First-principles data

β-TeO2 (Pbca) by r2SCAN+rVV10 => static dielectric constant 17 [experiment: TeO2 (P41212): static permittivity 23.4 (single crystal, 298 K)]
Ba2IrNbO6 (Fm-3m) by r2SCAN+rVV10 => static dielectric constant 21
K2Na(IO3)3 (P3c1) by r²SCAN => static dielectric constant 8
RbVTeO6 (Ima2) by r2SCAN+rVV10 => static dielectric constant 26
Cs2CdSn4 (Imm2) by r2SCAN+rVV10 => static dielectric constant 10
VO2F (Cc) by r2SCAN+rVV10 => static dielectric constant 13
NaAlS2 (I-42d) by r2SCAN+rVV10 => static dielectric constant 7
ScOF (R-3m) by r2SCAN+D4 => static dielectric constant 16
NaCu2NbS4 (P-42m) by r2SCAN+rVV10 => static dielectric constant 5
Na2Sb(AsF6)F6 (P312) by r²SCAN => static dielectric constant 4
Zr11TiO24 (P1) by r²SCAN => static dielectric constant 27
rhombohedral BaTiO3 by r²SCAN => static dielectric constant 39 [experiment: static permittivity 500 (trigonal perovskite, 173 to 203 K, approximate, below 100 MHz)]